Calculated properties

*HCO → *CH + *O over Rh(211) by rev-vdW-DF2 (remark: not checked against measurements) -> reaction energy (each species adsorbed separately) -0.38 eV